Compound; Symmetry; System; Functional; Remark; Result
Pm2O3; P-3m1; neutral O vacancy (6-fold site), 30-atom cell, O-rich; HSE; doubtful: it includes the strain energy of another functional's geometry; E_f 6.2 eV
SrTeSe; Cc; -; MACE-MPA-0 (machine-learned potential); -; cell volume per atom 34 Å3/atom
Rb2OsO4; I-42m; -; GGA-PBEsol; -; cell volume per atom 25 Å3/atom
orthorhombic SrCuO2; -; Ru dopant on a Cu site (Ru_Cu), site fraction 1/8; GGA-PBEsol; doubtful; substitution energy 1.3 eV
HfZrAsP(11-20) surface; P-3m1; t_film = 3.7 Å; r²SCAN; -; calculated Eg 0.0 eV
MgPbSSe; P2/m; -; GGA-PBEsol; -; "harmonic mean of the directional hole effective masses 0.283 m0; Hill shear modulus 32.78 GPa; aggregate Young's modulus Y (VRH) 83.86 GPa; νH 0.279; longitudinal sound velocity vl (polycrystalline) 4.156 km/s; transverse acoustic velocity vT in polycrystalline form 2.300 km/s"
Sc3C; R-3m; (11-20) surface, 4.9 Å film; r²SCAN; -; DOS near EF (about ±0.2 eV) 1.213 states/eV per atom
Ir4Ni2Pd3; Immm; -; r²SCAN-L; -; DOS near EF (about ±0.4 eV) 1.508 states/eV per atom
TiRh3; Pm-3m; Sc dopant on a Ti site (Sc_Ti), site fraction 1/8; MS0; doubtful: it includes the strain energy of another functional's geometry; substitution energy 0.5 eV
MgAlInTe4; Ama2; -; r²SCAN; -; electron effective mass 0.20 m0
Mo2Se3Te; Pm; ultrathin sheet, 1L; r²SCAN+D3(BJ); -; "mean distance to the closest neighbouring atom 2.567 Å; geometric thickness (center to center of the outermost atoms) 3.704 Å; lattice constant a 3.310 Å; lattice parameter b 6.079 Å"
Na2CaMgBr6; R3; -; GGA-PBEsol; -; cell volume per atom 29 Å3/atom
CaTlSbCl6(11-20) surface; P312; t_film = 7.0 Å; HSEsol; -; calculated Eg 4.2 eV
CaYPd4Al2(11-20) surface; P-6m2; t_film = 10.8 Å; r²SCAN+D3(BJ); -; surface energy per unit area 1.6 J m⁻²
Bi3Se4; R-3m; Sn dopant on a Bi site (Sn_Bi) (site 2 of 2), site fraction 1/12; rVV10; -; substitution energy -0.6 eV
ZrTi2Se6; -; ultrathin sheet; GGA-PBEsol; -; DOS near EF (about ±0.4 eV) 0.251 states/eV per atom
InGa3P3Sb; Pm; -; DFT-LDA; doubtful: the k-points may have missed a band edge, or a crossing of bands; calculated ε(lowest unoccupied) − ε(highest occupied) 0.063 eV
LiSrBi; P4/nmm; -; HSE; -; calculated minimum direct band gap 1.166 eV
Cu3PSe4; I-42m; Mo dopant on a P site (Mo_P), site fraction 1/5; r²SCAN; -; "net spin magnetic moment per cell 1 μ_B; maximum atom-resolved spin moment 0.872 μ_B"
Zr2NbIn; P4/mmm; -; PET-OMAD-S (machine-learned potential); -; lowest ω_opt(Γ) (< 0 if imaginary) 118.4 cm^-1
Nb6ON5; I4/mmm; -; MACE-MPA-0 (machine-learned potential); -; cell volume per atom 13 Å3/atom
Pd4Au3(010) surface; Immm; t_film = 3.9 Å; HISS; doubtful: it includes the strain energy of another functional's geometry; surface energy per unit area 1.3 J m⁻²
ScTi2Fe3; P4/mmm; vanadium dopant on a Ti site, site fraction 1/8; PET-OMAD-S (machine-learned potential); -; substitution energy 0.2 eV
In5NP4; I-4; As substituting for P, 1 in 16; r²SCAN; -; "lattice constant a 9.042 Å; unit-cell parameter c 5.731 Å; average distance from the impurity site to the 4 nearest atoms 2.615 Å; atomic volume change ΔΩ/Ω0 0.495 %"